DFT results

Pd3Te (I-4), (310) surface by DFT (r2SCAN) (remark: perhaps lowered by a distortion) => surface energy γ 0.72 J/m^2